Simulation summary

r2SCAN+U predicts that KTl2UBr6 (R3) has a number of electrons in occupied 3p states per K atom of 6.0, an occupied K 3p band center relative to the valence band maximum of -14.09 eV, a number of electrons in occupied 6s states per Tl atom of 2.0, an occupied Tl 6s band center relative to the valence band maximum of -5.14 eV, a number of electrons in occupied 6p states per Tl atom of 0.7 and a number of electrons in occupied 6d states per U atom of 1.7.
r2SCAN+rVV10 gives La6Bi3SbSe2 (C2/m) (remark: metallic, and in good metals electrons carry most of the heat) a ratio of bulk modulus to shear modulus of 1.79, a longitudinal wave speed c_L of 3.80 km s⁻¹, a shear sound velocity of 2.15 km s⁻¹, a mean sound velocity v_m of 2.39 km s⁻¹, a Debye temp. of 221 K and a minimum lattice thermal conductivity of 0.44 W m⁻¹ K⁻¹.
r2SCAN predicts that TiIrCuGa (F-43m) has a reflectance at a wavelength of 450 nm of 46 %, a reflectance at a wavelength of 550 nm of 51 %, a reflectance at a wavelength of 633 nm of 57 % and a reflectance at a wavelength of 650 nm of 58 %.
r2SCAN+rVV10 predicts that SrSnBi (Cm) has an ε_2 at 3 eV excluding the intraband (Drude) term of 13 and an ε_2 at 5 eV excluding the intraband (Drude) term of 5.8.